Computed values

SrCuAsF (space group P4/nmm) (+3.38% shear strain between [100] and [001]) was studied in vdW-DF2, where its density of states N(E) averaged over approximately E$_F$ ± 0.2 eV equals 0.487 states/eV per atom, its energy relative to the unstrained structure equals 2.106 meV/atom and its shear stress σ$_s$ equals 0.983 GPa.
Within HISS, Sn$_2$PbSi$_5$ (space group P$\bar{4}$2m) (using the Sn$_2$GeSi$_5$ cell parameters) (remark: without LO-TO splitting) is found to have a highest Γ-point phonon frequency of 498 cm⁻¹.
Within DFT-PBEsol, MgLuY (space group I4mm) (using the MgLaY cell parameters) is found to have a ρλ figure of merit for c-axis transport of 17.62 10⁻¹⁶ Ω m².
Within PBEsol+DMFT, SrCu$_2$O$_3$ (space group Pmmn) is found to have a largest local d moment surviving at long times in the paramagnet of 0.789 Bohr magnetons and a maximum short-time (τ = 0) d-shell moment of 0.918 Bohr magnetons.
GeSb2Te4 (space group R3m) (+1% uniaxial strain along [11-20]) was studied in rVV10, where its volume equals 33.4 Å³ per atom.
Within HSE12, Ti2NbSi2 (space group P4/mbm) is found to have a volume of 15.1 Å³ per atom.
Within DFT (r2SCAN), Rh2AuZn3 (space group Cmmm) is found to have a formation enthalpy of -0.43 eV atom⁻¹.
Measurements on unstrained ZrO2 (phase not stated) find an electronic permittivity of 4.8 (refractive index squared) and a refractive index of 2.19. Within DFT (r2SCAN), ZrO2 (space group Pca21) (+0.5% biaxial strain in the (010) plane) is found to have a minimum optical phonon frequency ω$_{min}$ at the Γ point (imaginary modes negative) of 120.3 cm⁻¹, an average ε$_∞$ of 5.032 and a long-wavelength refractive index n$_∞$ averaged over polarisation directions of 2.243.
Within DFT (LDA), CaF2-type PtAl$_2$ (-3.6% [001] uniaxial strain, lateral dimensions fixed) is found to have a minimum optical phonon frequency ω$_{min}$ at the Γ point (imaginary modes negative) of 260.4 cm⁻¹.
Cd$_5$Se$_3$Te$_2$ (space group R3m) (uniaxial strain ∥ [0001]: +1.5%) was studied in hybrid DFT (HSE06), where its minimum optical phonon frequency ω$_{min}$ at the Γ point (imaginary modes negative) equals 22.92 cm⁻¹.
BaPb$_4$SnS$_6$ (space group C2/m) was studied in WC, where its electron band mass equals 0.19 m_e.
Mn (space group Fm-3m) was studied in TM, where its density of states N(E) averaged over approximately E$_F$ ± 0.4 eV equals 1.453 states/eV per atom.
Within DFT (LDA), Mg$_4$S$_2$SeTe (space group I$\bar{4}$2m) is found to have a computed E$_g$^dir of 2.096 eV.
Within DFT-PBEsol, Be$_2$Zn$_4$S$_2$TeSe$_3$ (space group C2) is found to have a harmonic mean of the directional hole effective masses of 0.312 m_e, a polycrystalline shear modulus in the Voigt-Reuss-Hill approximation of 34.18 GPa, a Hill Young's modulus E$_H$ of 88.24 GPa, a maximum zone-centre phonon frequency ω$_{max}$ of the modelled cell of 512.3 cm⁻¹, an energy of mixing ΔE$_{mix}$ (reference states: BeZn$_2$SSe$_2$ and BeZn$_2$STe$_2$, both in space group Imm2) of 7.334 meV/atom and a Poisson's ratio (Hill) of 0.291.
Within hybrid DFT (HSE06), Cu$_2$GaIn$_3$ (space group P$\bar{4}$m2) is found to have a compression modulus of 66 GPa.
Measurements on RhF3 (R-3c) find a formation enthalpy of -143.6 kcal/mol (298 K). Within DFT (LDA), RhF$_3$ (space group R$\bar{3}$c) (remark: doubtful: it includes the strain energy of another functional's geometry) is found to have a formation enthalpy of -1.70 eV atom⁻¹.
TiHf$_2$Ga (space group P4/mmm) was studied in PET-OMat-S (machine-learned potential), where its polycrystalline shear modulus in the Voigt-Reuss-Hill approximation equals 51.91 GPa, its Hill Young's modulus E$_H$ equals 133.8 GPa, its C$_{11}$ equals 155.7 GPa, its C$_{12}$ equals 79.34 GPa, its C$_{13}$ equals 81.38 GPa and its C$_{33}$ equals 155.9 GPa.
Within hybrid DFT (HSE06), MgPt (space group P4/mmm) is found to have a volume of 15.5 Å³ per atom.
Within DFT (LDA), NbIO$_4$F$_2$ (space group P1) is found to have a harmonic mean of the directional hole effective masses of 1.460 m_e.
Within N12-SX, Ga4NAs2Sb (space group I-42m) (at 0.5 GPa) is found to have a computed E$_g$^dir of 1.183 eV.
Measurements on unstrained WS2 (P63/mmc) find a band gap of 1.4 eV (indirect, bulk). Within LC-ωPBE, 2H-WS2 (space group P63/mmc) (+1% uniaxial strain along [11-20]) is found to have a computed band gap of 5.27 eV.
Within r2SCAN+SOC, La$_3$Y$_3$InGa$_2$Ge$_3$ (space group C2) is found to have a computed band gap of 0.00 eV.
Within optPBE-vdW, Heusler MnPd$_2$Ge is found to have a formation enthalpy of -0.27 eV atom⁻¹.
Fe2CoPd3 (space group P2/m) was studied in PBEsol+SOC, where its magnetic moment equals 1.49 μB per atom.